rhombohedral MgScGaO4 (magnesium scandium gallium oxide) in R3m, biaxially strained by +0.8% in the (0001) plane by DFT (PBEsol) → strain perpendicular to the (0001) plane -0.780 %
tetragonal ordered Mg0.5Zn0.5O in P-4m2, sheared by +1.5% between the [100] and [001] axes by HSE06@PBE → calculated band gap Eg 3.59 eV [experiment: Mg0.5Zn0.5O (alloy): band gap 4.5 eV (film, metastable solid solution)]
Pb2HfTiS6 in Pmm2, at 6 GPa by DFT (PBE) → volume per atom 22.4 Å³/atom
Cs2Ba3Sr3 in R3m by PET-OMat-S (machine-learned potential) → volume per atom 67.2 Å³/atom
rocksalt cadmium telluride, (001)-plane biaxial strain: +1%, cell clamped out of plane by DFT (PBEsol) → ⟨vF⟩ 5.452 10⁵ m/s, strain-induced change in total energy 1.896 meV per atom, avg. in-plane stress (+ = tension) 1.273 GPa
orthorhombic Ga2AlAs3 (gallium aluminum arsenide) in Imm2, uniaxially strained by -0.8% along [010] by PET-OMat-S (machine-learned potential) → strain-induced change in total energy 0.504 meV per atom, longitudinal stress in uniaxial tension (+) or compression (−) -0.844 GPa
tetragonal B2AsSb in P-4m2 by DFT (PBEsol) → bulk modulus K 121 GPa
hexagonal yttrium chloride in P6_3/m, -2.4% [0001] uniaxial strain, lateral dimensions fixed by DFT (r2SCAN) → conduction-band effective mass 1.22 m_0
rhombohedral zinc silicon nitride in R3m, (0001)-plane biaxial strain: +1.6%, cell clamped out of plane by DFT (PBE) (remark: without LO-TO splitting) → highest optical phonon frequency at Γ 962 1/cm
tetragonal SrCaVO4 (strontium calcium vanadium oxide) in I4mm, uniaxially strained by -2.4% along [001] by SevenNet-0 (machine-learned potential) → volume per atom 13.1 Å³/atom
ZrTa7C8 in I4/mmm, +1.2% biaxial strain in the (001) plane by MACE-MPA-0 (machine-learned potential) → strain-induced change in total energy 7.963 meV per atom, avg. in-plane stress (+ = tension) 9.119 GPa
cubic Ni-Cu compound NiCu2 in Fm-3m, same cell size and shape as NiPt2 by DFT (r2SCAN) → calculated band gap Eg 0.00 eV
trigonal Pt-Cu-Al compound PtCuAl in P3m1, same cell size and shape as NiCuAl by DFT (r2SCAN) → calculated band gap Eg 0.00 eV
HfCo3P2 in P6/mmm by MACE-MPA-0 (machine-learned potential) → volume per atom 11.8 Å³/atom
monoclinic W2Mo2Se7Te in Pm, biaxially strained by -2% in the (001) plane by GFN1-xTB (tight binding) → calculated Eg (direct) 1.054 eV
tetragonal lithium hydroxide in P4/nmm, biaxially strained by +2% in the (001) plane by HSE06@PBE → calculated band gap Eg 6.06 eV
orthorhombic Na2SrCdSb2 (sodium strontium cadmium antimonide) in Pmc2_1 by DFT (r2SCAN) → conduction-band effective mass 0.10 m_0
trigonal Ga3AlN2As2 in P3m1 by TPSS → volume per atom 16.7 Å³/atom
kesterite Cu2ZnSnO4 by MACE-MPA-0 (machine-learned potential) (remark: without LO-TO splitting) → highest optical phonon frequency at Γ 512 1/cm
orthorhombic InAl2Sb2As in Imm2 by DFT (r2SCAN) → volume per atom 29.0 Å³/atom
monoclinic YSc2N3 (yttrium scandium nitride) in C2/m, C2/m-ordered, unlike-pair fraction 44% by DFT (r2SCAN) (remark: doubtful: it includes the strain energy of another functional's geometry) → E_rel (reference: C2/m ordering, 50% unlike pairs) -7.540 meV per atom
ScVAs2I2 in Cm by vdW-DF-cx → net spin moment 0.33 μ_B/atom
CoNiSi2 in Pmn21, on the lattice of PtNiSi2 by DFT (PBEsol) → nearest-neighbor distance averaged over all atoms 2.336 Å, mean distance d_avg of the 10 nearest atoms from the Co site 2.571 Å
Mg2CuZnO4 in Amm2 by hybrid DFT (HSE06) → calculated band gap Eg 0.00 eV